First-principles data

When Pd at the Σ17 (530)[001] symmetric tilt grain boundary in bcc Mo (one solute atom per 0.87 nm²) is calculated with r2SCAN (remark: this method missed its lab check), the segregation energy from a substitutional site in bulk Mo (negative if bound) (most stable site) is -1.24 eV.